| Compound | Symmetry | System | Functional | Result |
|---|---|---|---|---|
| tetragonal VZnAgS₄ | I-4 | - | DFT (PBEsol) | formation energy from the elements -0.55 eV per atom |
| SnHf2SiO8 | P2/m | on the lattice of SnGe2SiO8 | vdW-DF3-opt2 | calculated minimum direct band gap 3.290 eV |